low-density a-InGaZnO₄ (ρ = 5.53 g/cm³), Ga atom (bonded to 4 O; 2.73 Å from the defect) at an O vacancy (charge +2; the missing O was bonded to 1 In, 1 Ga and 1 Zn; nearest metals Zn at 2.4 Å, In at 2.5 Å, Ga at 2.7 Å, Zn at 3.0 Å and In at 3.2 Å) by r2SCAN meta-GGA (remark: not checked against measurements; a learned potential made the glass; without the cell's charged background, about 0.2 eV higher per unit of positive charge; with the core hole its sign may differ) -> Ga 1s binding energy shift without final-state effects, relative to the Ga average in the defect-free film 0.42 eV, initial-state Ga 1s core-level shift (CLS) from the same atom's binding energy in the pristine structure 0.38 eV
amorphous InGaZnO_x (In/Ga/Zn molar ratio 1/3/2), Ga atom (bonded to 4 O; 3.00 Å from the defect) at interstitial H (charge -1; as H on metal; nearest metals Ga at 1.6 Å, Zn at 1.8 Å, Ga at 3.0 Å, Ga at 3.3 Å and Zn at 3.4 Å) by r2SCAN meta-GGA (remark: not checked against measurements; a learned potential made the glass; usually not the lowest form at this charge; without the cell's charged background, about 0.2 eV higher per unit of positive charge; with the core hole its sign may differ) -> Ga 1s binding energy shift without final-state effects, relative to the Ga average in the defect-free film 0.05 eV, initial-state Ga 1s core-level shift (CLS) from the same atom's binding energy in the pristine structure -0.03 eV